Cu₇Au₃ (C2/m), +1.2% [100] uniaxial strain | r2SCAN | longest Au bond length in the first coordination shell 2.814 Å | mean lateral strain ε_lat -0.440 %